ordered Ge$_{0.5}$Sn$_{0.5}$S$_{0.5}$Te$_{0.5}$ (space group P4/mmm) by r²SCAN -> energy of formation -0.04 eV per atom
Co$_{3}$Rh$_{2}$ (space group I4/mmm) by OFR2 -> energy of formation 0.07 eV per atom
BaCF (space group C2/m) by BLYP+D3 (remark: doubtful: it includes the strain energy of another functional's geometry) -> energy of formation -2.33 eV per atom
Sn$_{3}$CuRh (space group I4mm) by GGA-PBEsol -> energy of formation -0.10 eV per atom